With r²SCAN, we obtain for ordered SrMgAuSi1.5Ge0.5 (space group C2) a mean distance from Si to its 5 nearest neighbours of 2.595 Å and a mean distance from Ge to its 5 nearest neighbours of 2.673 Å.